First-principles data

A sheet of Pt3S2Se4 (C2/m) (1 layer) was studied in PBE+D3(BJ), where its conduction band minimum below the vacuum level equals 4.35 eV.
Within DFT (PBEsol), P_C in a sheet of carbon (1 out of 32) is found to have a conduction band minimum below the vacuum level of 4.30 eV.
Within r2SCAN+rVV10, a nanosheet of rhombohedral BiSbSeTe₂ (R3m) (2-layer) (remark: doubtful) is found to have a conduction band minimum below the vacuum level of 4.99 eV.
A nanosheet of rhombohedral GeSb₂Se₂Te₂ (R3m) (1 ML) was studied in DFT-LDA (remark: doubtful), where its conduction band minimum below the vacuum level equals 5.11 eV.
A nanosheet of Bi₂Sb₂SeS₃Te₂ was studied in HSE06@PBE (remark: doubtful), where its conduction band minimum below the vacuum level equals 4.58 eV.
Within DFT-LDA, the (11-20) surface of NaBiF4 (R-3m) (4.0 Å film) is found to have a conduction band minimum below the vacuum level of 2.46 eV.
A sheet of Al6Te3SeS2 was studied in HSEsol (remark: doubtful), where its conduction band minimum below the vacuum level equals 3.63 eV.
Within PBE0@PBE, the (110) surface of monoclinic LiPS₃ (C2/m) (16.9-Å-thick slab) is found to have a conduction band minimum below the vacuum level of 3.68 eV.
Within DFT (PBEsol), the (112̄0) surface of 2H-gallium arsenide (8.0-Å-thick slab) is found to have a conduction band minimum below the vacuum level of 3.85 eV. In the lab, GaAs (F-43m) shows an electron affinity of 4.07 eV (300 K).
A nanosheet of orthorhombic ordered WS₁.₅Se₀.₅ (Pmn2₁) (1 ML) was studied in DFT-LDA (remark: doubtful), where its conduction band minimum below the vacuum level equals 3.81 eV.
Within PBE+D3, the (010) surface of orthorhombic Si₂As₂O (Cmc2₁) (12.6-Å-thick slab) is found to have a conduction band minimum below the vacuum level of 4.57 eV.
Within DFT-LDA, the (100) surface of orthorhombic ordered Mg₀.₅Zn₀.₅F₂ (Cmmm) (9.7-Å-thick slab) is found to have a conduction band minimum below the vacuum level of 4.72 eV.